Calculated properties

- superlattice of alternating (111) layers of perovskite SrTiO3 and CaZrO3, 2 and 2 cation planes in turn, stress-free: HSE06 on r2SCAN+rVV10 geometries (remark: not checked against measurements) formation energy relative to 0.5 perovskite SrTiO3 + 0.5 perovskite CaZrO3 108.7 meV per formula unit